Simulation summary

triclinic LaYMo₂N₆ (lanthanum yttrium molybdenum nitride) (P1) was studied in r2SCAN, where its computed band gap equals 1.80 eV.
Within PBEsol, Cr3Be3C (Fd-3m) is found to have a computed band gap of 0.00 eV.
Within r2SCAN+rVV10, monoclinic Ga₃S₇ (gallium sulfide) (P2₁) is found to have a computed band gap of 2.17 eV.
hexagonal AlV₃N₄ (aluminum vanadium nitride) (P6₃/mmc) was studied in r2SCAN, where its computed band gap equals 0.00 eV.
In experiments on PdBi (orthorhombic, Cmc21), the band gap is 0 eV (a metal, no gap). Within r2SCAN+rVV10, hexagonal Pd-Bi compound PdBi (P6₃/mmc) (spin polarization neglected) is found to have a computed band gap of 0.00 eV.
orthorhombic Bi₄O₅S (Pcc2) was studied in r2SCAN+rVV10, where its computed band gap equals 1.22 eV.
Within r2SCAN+rVV10, triclinic BiTa₂S₇ (bismuth tantalum sulfide) (P1̄) is found to have a computed band gap of 0.00 eV.
tetragonal La₅YGe₄ (lanthanum yttrium germanide) (I4/mcm) was studied in r2SCAN, where its computed band gap equals 0.00 eV.